DFT results

tetragonal (P42/nmc) Hf0.25Zr0.75O2 with La on 12.5% of the cation sites and compensating vacancies on 3.12% of the O sites, stress-free, one quasi-random Zr21Hf7La4O62 cell by DFT-LDA (remark: not checked against measurements; the tetragonal cell is distorted, and is tetragonal only on average) → shortest edge of the pseudocubic cell 5.113 Å, middle edge of the pseudocubic cell 5.120 Å, longest edge of the pseudocubic cell 5.125 Å